Calculated properties

Task: estimate the DFT-PBEsol result for S at the Σ3 symmetric tilt boundary with (111) boundary plane and [1-10] tilt axis in fcc Ir (one solute atom per 0.77 nm²) (remark: the same calculation in r2SCAN missed its lab check).
Answer: segregation energy from a substitutional site in bulk Ir (negative if bound) (most stable site) -0.21 eV

Q: What does RPBE give for Mn segregant at the Ti-terminated Ir(111)/TiN(111) coincidence interface (one solute atom per 1.02 nm², matched at 16:13 surface cells, rotated by 13.9°, TiN strained by 0.8% and 0.8%) (remark: not checked against measurements; an idealized interface, with no sites tried inside the TiN)?
A: The segregation energy from a substitutional site in bulk Ir (negative if bound) (most stable site) is 0.02 eV.

Task: estimate the DFT-r2SCAN result for Si at the Ir(111)/TaN(0001) coincidence interface with Ta-terminated WC-type TaN (one solute atom per 1.02 nm², matched at 16:13 surface cells, rotated by 13.9°, TaN strained by 2.7% and 2.7%) (remark: not checked against measurements; an idealized interface, with no sites tried inside the TaN).
Answer: segregation energy from a substitutional site in bulk Ir (negative if bound) (most stable site) -0.16 eV